When a cadmium-on-aluminum substitution in LaYAl₂O₆ in R32 (1 out of 8) is calculated with PET-OMat-S (machine-learned potential), the substitution energy is 7.2 eV. When an antimony-on-silicon substitution in zincblende Si₀.₅Ge₀.₅ (1 out of 16) is calculated with WC, the substitution energy is 0.9 eV.